{"compound": "bromellite (beryllia)", "system": "P at the O position (PO)", "method": "r²SCAN with HSE06 band edges", "remark": "an unsure finite-size correction; the host's gap may be too narrow; this method missed its lab check", "E(5+/2+) - E_VBM [eV]": 2.46, "E_CBM - E(5+/2+) [eV]": 7.10}
{"compound": "HF-covered Ge(100), 0.8 molecules/nm² adsorbed on the clean p(2×2) buckled-dimer reconstruction", "system": "1.28 nm² cell", "method": "r²SCAN+rVV10", "mean Bader charge per added fluorine atom bonded to 1 Ge [e]": -0.72, "d(F-Ge), mean for added F bonded to 1 Ge [angstrom]": 1.759}